DFT results

Task: estimate the r²SCAN result for BaSrMgB2S6 (space group Cm) (-1% biaxial strain in the (100) plane).
Answer: maximum first-shell bond length around boron 1.824 Å and ε_⊥ (normal to the (100) plane) 0.722 %

Task: estimate the r²SCAN result for CrB-type NbB.
Answer: maximum first-shell bond length around boron 1.884 Å

Task: estimate the r²SCAN result for ordered In0.5Ga0.5BN2 (space group Amm2, #38) (+1.2% uniaxial strain along [010]).
Answer: maximum first-shell bond length around boron 1.817 Å and mean transverse normal strain -0.237 %

Task: estimate the HSE06+D3 result for BFCl2 (space group Cmcm, #63) (at 6 GPa).
Answer: maximum first-shell bond length around boron 1.319 Å and volume change -32.04 %

Task: estimate the r²SCAN result for β-WB (space group Cmcm, #63) (-2.4% uniaxial strain along [010]).
Answer: maximum first-shell bond length around boron 1.869 Å and mean transverse normal strain 0.780 %

Task: estimate the r²SCAN result for AlB4N5 (space group Imm2).
Answer: maximum first-shell bond length around boron 1.626 Å

Task: estimate the r²SCAN result for V2B3 (space group Cmcm, #63) (+2% biaxial strain in the (001) plane).
Answer: maximum first-shell bond length around boron 1.760 Å and ε_⊥ (normal to the (001) plane) -0.693 %

Task: estimate the r²SCAN result for CuAgB2S2Se2 (space group C2) (+1.6% biaxial strain in the (010) plane).
Answer: maximum first-shell bond length around boron 2.118 Å and ε_⊥ (normal to the (010) plane) -2.107 %

Q: What does r²SCAN give for GaB4As3PSb (space group P1, #1) (-1.6% uniaxial strain along [100])?
A: The maximum first-shell bond length around boron is 2.280 Å and the mean transverse normal strain is 0.379 %.

Q: What does r2SCAN+rVV10 give for AlBN2 (space group Cm) (+0.5% biaxial strain in the (100) plane)?
A: The maximum first-shell bond length around boron is 1.515 Å and the ε_⊥ (normal to the (100) plane) is -0.383 %.

Q: What does r2SCAN+rVV10 give for AlB2N3 (space group Cm, #8) (at 12 GPa)?
A: The maximum first-shell bond length around boron is 1.469 Å and the volume change is -5.854 %.

Task: estimate the r²SCAN result for CoB (space group Pnma, #62) (+1.5% biaxial strain in the (010) plane).
Answer: maximum first-shell bond length around boron 2.129 Å and ε_⊥ (normal to the (010) plane) -1.323 %

Task: estimate the r²SCAN result for Hf3BN2 (space group Immm) (-0.75% biaxial strain in the (001) plane).
Answer: maximum first-shell bond length around boron 2.321 Å and ε_⊥ (normal to the (001) plane) 0.392 %

Q: What does GGA-PBEsol give for B3As2Sb (space group Imm2, #44) (+3% uniaxial strain along [010])?
A: The maximum first-shell bond length around boron is 2.290 Å and the mean transverse normal strain is -0.454 %.

Q: What does r²SCAN give for orthorhombic OsB2 (space group Pmmn, #59) (at 3 GPa)?
A: The maximum first-shell bond length around boron is 1.895 Å and the volume change is -0.915 %.

Q: What does r²SCAN give for VCr3B2 (space group Fmm2, #42) (-0.8% uniaxial strain along [001])?
A: The maximum first-shell bond length around boron is 2.215 Å and the mean transverse normal strain is 0.206 %.